| formula | symmetry | functional | wavelength of the reflectance dip [nm] | reflectance R(λ_dip) [%] |
|---|---|---|---|---|
| Cu3PdY2 | Pmm2 | r2SCAN | 520 | 46 |
| PtPd6Hf | P4/mmm | r2SCAN | 680 | 54 |
| FeMnTi2 | P4/mmm | r2SCAN | 560 | 46 |
| AgCuMgY | F-43m | r2SCAN | 480 | 28 |